Simulation summary

Task: estimate the r2SCAN result for Cu2 Pd1 Sn4 (R-3m).
Answer: lowest Γ-point phonon frequency excluding acoustic modes (imaginary reported as negative) 58.33 cm-1

Task: estimate the OFR2 result for Cu1 Mg1 P1 (F-43m).
Answer: harmonic mean of the directional hole effective masses 0.252 m_e

Q: What does AM05 give for As2 Cr1 (C2/m) (+4.5% axial strain in the [001] direction)?
A: The calculated VBM–CBM gap is 0.0 eV.

Q: What does PBEsol give for Al4 Fe1 Mn3 (P4/mmm) ((110) plane strained biaxially by +1.5%)?
A: The cell volume per atom is 12 Å3/atom.

Task: estimate the PBEsol result for ordered Ga0.4Al0.6Sb (Cm).
Answer: cell volume per atom 29 Å3/atom

Task: estimate the r2SCAN result for As1 Be1 Li1 (P63mc).
Answer: formation energy per atom -0.6 eV atom⁻¹

Q: What does r2SCAN+D3(BJ)+SOC give for Hf2 S2 Se4 Zr1 (P3m1)?
A: The calculated VBM–CBM gap is 0.5 eV.

Task: estimate the PBEsol result for MgZnSn (P63/mmc) (remark: doubtful).
Answer: density of states N(E) averaged over approximately E_F ± 0.2 eV 0.333 states/eV per atom